compound  symmetry  case  functional  remark  ΔE_sub [eV]
HfRh6Si4  P-6m2  Co_Rh (5-fold site), 1 in 18  r2SCAN meta-GGA  -  0.97
π-Mg3FeAl9Si5  -  Cd_Al (3-fold site), 1 in 18  r2SCAN meta-GGA  doubtful  0.96
Sr4Zn  Pm-3m  Al_Zn, 1 in 8  PET-MAD-S 1.6 (machine-learned potential)  -  0.44
Hf3Te2  I4/mmm  Pb_Hf (13-fold site), 1 in 15  r²SCAN+D3(BJ)  -  1.85
M-type lutetium tantalate  -  Y_Lu, 1 in 4  PET-OMat-S (machine-learned potential)  -  0.13
RuSn2  I4/mcm  Bi_Ru, 1 in 8  r2SCAN meta-GGA  -  2.30
alumina (Al2O3)  Pm  F_O (site 8 of 9), 1 in 18  DFT (PBEsol)  -  2.66
Hf2InN  R-3m  S substituting for N, 1 in 7  r2SCAN meta-GGA  doubtful  1.86
Fe4PtPd  F-43m  Au substituting for Fe, 1 in 16  DFT (PBEsol)  -  1.26
Ba3SiO5  I4/mcm  Na substituting for Ba (10-fold site), 1 in 12  HSE06 hybrid DFT  doubtful: it includes the strain energy of another functional's geometry  4.73
Ti2Ni  Fd-3m  Ag_Ni, 1 in 8  r2SCAN meta-GGA  -  1.38
2H-ScCuO2  P63/mmc  Ir substituting for Sc, 1 in 8  PET-OMAD-S (machine-learned potential)  -  8.18
ScTeS  Cmcm  Cl_Te, 1 in 12  TM  doubtful: it includes the strain energy of another functional's geometry  -1.43
HgZn2SeTe2  P3m1  I_Se (next to 4 Zn), 1 in 6  PBEsol+D3  -  0.83
Ca4Zn2Al  R-3m  Hg_Al, 1 in 4  DFT (PBEsol)  -  -0.76
Zr3Te2  I4/mmm  I substituting for Te, 1 in 10  r²SCAN+D3(BJ)  -  0.41
Ba4PdAg3  Pmm2  Pt_Pd, 1 in 4  HSE06 hybrid DFT  -  -0.34
CaPd2Sn  P63/mmc  Pb_Sn, 1 in 8  DFT (PBEsol)  -  0.76
fergusonite LaNbO4  C2/c  Lu substituting for Nb, 1 in 4  PET-OMat-S (machine-learned potential)  doubtful  2.82
rock-salt ZrN  Fm-3m  Rh substituting for Zr, 1 in 16  r²SCAN+SOC  doubtful: it includes the strain energy of another functional's geometry  4.40
fcc titanium  -  Ta_Ti, 1 in 27  DFT (PBEsol)  -  0.24
Y2Co2Zn  P4/mbm  Al_Zn, 1 in 6  PET-OMat-S (machine-learned potential)  -  -0.43
Sc8As3SeS4  R-3m  Sn_As, 1 in 6  r2SCAN meta-GGA  -  2.48
RbBS3  P21/c  Ba substituting for Rb, 1 in 8  HSE06 hybrid DFT  -  -0.69